Computed values

formula  symmetry  method  energy of formation [eV per atom]
palladium(IV) oxide (PdO2)  P-3m1, no. 164  r2SCAN  -0.4
PrRu2Si2  I4/mmm  r2SCAN  -0.9
Au2Sb2TeSe  Cc, no. 9  r2SCAN+rVV10  -0.1
Cs7LiPb8  C2/c, no. 15  r2SCAN+rVV10  -0.4
Na4AgAu  P4/mcc, no. 124  r2SCAN+rVV10  -0.1
MgSc5O8  F-43m  r2SCAN  -3.6
2H-silver nickel oxide  P6_3/mmc, no. 194  r2SCAN  -0.8
copper metaborate CuB2O4  -  r2SCAN+U  -2.2